Formula; Space group; System; observed; Functional; Remark; Result
Ru2CoNb3Si3; #38; -; -; mBEEF; -; calculated electronic band gap 0.0 eV
AlCuTe2; #6; two-dimensional crystal, N = 2 layers; bulk AlCuTe2 (I-42d): band gap = 2.06 eV; r²SCAN+D3(BJ); -; calculated E_g (direct) 1.324 eV
TaPd2; Immm; Pt substituting for Pd, 1 in 18; -; HSE; -; DOS near E_F (about ±0.4 eV) 0.449 states/eV per atom
(101)-oriented ordered Ta0.8Nb0.2W surface; #123; t_film = 9.4 Å; -; r²SCAN; -; "avg. NN distance r_NN 2.693 Å; film thickness measured between the outermost atomic centers 8.576 Å; shortest interatomic contact 2.568 Å"
ordered Ge0.75Si0.25C; #187; neutral missing Si atom, 32-site supercell; -; r²SCAN+D3(BJ); -; "average outward displacement of the defect's nearest neighbors 0.383 Å; maximum change in position of a host atom 0.383 Å"
Mg3Cd3S2Te4; P1; Cl substituting for S (next to 2 Cd and 2 Mg), 1 in 6; -; TM; doubtful: it includes the strain energy of another functional's geometry; substitution energy 0.7 eV
RhIrTa; #194; neutral missing Rh atom, 36-site supercell; -; r²SCAN; -; "average outward displacement of the defect's nearest neighbors -0.109 Å; maximum change in position of a host atom 0.284 Å"
Y4AsTe3; I4/mmm; (100) surface, 12.0 Å film; -; HSE; -; work function φ 3.0 eV
Al2YCaSi2; #12; -; -; GGA-PBEsol; -; "DOS near E_F (about ±0.4 eV) 0.399 states/eV per atom; Voigt–Reuss–Hill shear modulus 51.97 GPa; Hill-averaged Young's modulus 125.5 GPa; isotropic Poisson ratio (VRH) 0.208; isotropic aggregate V_P 6.612 km s⁻¹; transverse acoustic velocity v_T in polycrystalline form 4.016 km s⁻¹"
Zn3Hg4Se2Te5; #8; Li replacing Hg (site 3 of 4), substituted fraction x = 1/12; -; GGA-PBEsol; -; substitution energy -1.1 eV
V2Zr3C5; #12; N replacing C (next to 3 V and 3 Zr), substituted fraction x = 1/15; -; r²SCAN+D3(BJ); -; DOS near E_F (about ±0.4 eV) 0.359 states/eV per atom
PtNi3Nb4; #42; -; -; PET-OMat-S (machine-learned potential); -; cell volume per atom 15 Å^3/atom
TiWMo2Si8; P4/mmm; neutral W vacancy, 48-atom cell, from the pure elements; -; GGA-PBEsol; -; formation energy E_f 3.9 eV
Nb3Al2C; P4132; Co substituting for Nb, 1 in 12; -; PET-OMat-S (machine-learned potential); -; substitution energy 1.3 eV
Al2PtSr; #166; neutral antisite Pt on the Al sublattice, 32-site supercell; -; TASK; -; DOS near E_F (about ±0.4 eV) 0.424 states/eV per atom
Ca2Pd2In3; C2/m; (001) surface, 13.6 Å film; -; GGA-PBEsol; -; surface energy per unit area 1.2 J/m^2
(10-10)-oriented CrAuTe2 surface; #166; t_film = 6.8 Å; -; GGA-PBEsol; -; surface energy per unit area 0.5 J/m^2
Y2Se3; #12; -; -; r²SCAN+D3(BJ)-ATM; -; "calculated largest energy gap near the Fermi level 1.643 eV; calculated gap between the highest occupied and lowest unoccupied levels 1.643 eV"
CuZn2P2O8; P-1; -; -; HSE; -; largest local spin magnetic moment μ_spin 0.776 μ_B
Au4Fe; #139; -; -; PET-OMat-S (machine-learned potential); -; "Voigt–Reuss–Hill shear modulus 19.66 GPa; Hill-averaged Young's modulus 56.22 GPa; stiffness matrix element C11 162.1 GPa; stiffness matrix element C12 114.8 GPa; stiffness matrix element C13 125.7 GPa; stiffness matrix element C33 146.3 GPa"
VNa3O3S; #161; Cl replacing S, substituted fraction x = 1/4; -; AM05; doubtful: it includes the strain energy of another functional's geometry; substitution energy 0.5 eV
Co3Si; -; (100) thin film, ca. 8 Å thick, outermost cobalt exchanged for rhodium; -; HSE; -; "DOS near E_F (about ±0.2 eV) 0.246 states/eV per atom; spin polarization near the Fermi level 25.20 %; largest local spin magnetic moment μ_spin 1.863 μ_B"
Sn2GeSi; I-42d; (110) surface, 6.4 Å film, hydrogen-capped; -; HISS; -; calculated electronic band gap 2.1 eV
Sr2Bi2O5; P21/c; neutral Bi vacancy, 36-atom cell; -; r²SCAN; -; "total magnetization of the cell 1 μ_B; largest local spin magnetic moment μ_spin 0.873 μ_B"
InAgTe4; #2; -; -; HSE; doubtful; cell volume per atom 32 Å^3/atom
Al5B2P2As5; #160; Pb replacing Al (site 2 of 5), substituted fraction x = 1/15; -; r²SCAN; -; "cell length a 3.814 Å; lattice constant c 66.59 Å; average of the 4 shortest interatomic distances from the doping site 2.695 Å; change in average atomic volume 1.873 %"
Bi4Te4SO; P2/m; -; -; r²SCAN+D3(BJ); -; cell volume per atom 30 Å^3/atom
(100)-oriented Ga2In3AsSb4 surface; #44; t_film = 6.7 Å; -; r²SCAN; -; ionisation energy 4.7 eV
BiSbAsP; #1; -; -; r²SCAN; -; E_f 0.0 eV/atom
CrSeBr; #59; two-dimensional crystal, N = 2 layers; -; LDA; -; magnetic moment 1.0 Bohr magnetons per atom
Sn4Ge4SSe7; #6; neutral missing Se atom (site 4 of 5), 32-site supercell; -; r²SCAN+rVV10; -; "average outward displacement of the defect's nearest neighbors -0.385 Å; maximum change in position of a host atom 0.464 Å"
zinc-blende CdTe; F-43m; Si substituting for Te, 25% Si; -; r²SCAN; -; "cell length a 6.412 Å; average of the 4 shortest interatomic distances from the doping site 2.593 Å; change in average atomic volume -6.537 %"